Compound	System	Method	Remark	Equilibrium charge state with E_F = E_VBM of Al0.25Ga0.75N [e]	q(E_F = E_CBM), Al0.25Ga0.75N [e]
N on O's site near the interface of SiO2 on the polar faces of Al0.25Ga0.75N	1.3 Å into the amorphous SiO2 from interface 1, the metal face, (0001), of Al0.25Ga0.75N against SiO2, at a site bonded to 1 Ga + 2 Si	r2SCAN	one site in one model; shallow levels aren't counted	0.00	-1